Computed values

crystal, symmetry, functional, result
PtCd5, Cmmm, DFT-PBEsol, density of states N(E) averaged over approximately E_F ± 0.2 eV 0.284 states/eV per atom; VRH shear modulus G 24.56 GPa; isotropic Young's modulus in the Voigt–Reuss–Hill (VRH) scheme 67.71 GPa; Hill-averaged Poisson ratio 0.378; polycrystalline P-wave velocity 3.350 km/s; aggregate shear-wave velocity V_S 1.483 km/s
VWCN, Pmn2_1, PET-OMAD-S (machine-learned potential), min. optical phonon freq. at Γ (imag. as negative) 170.6 cm^-1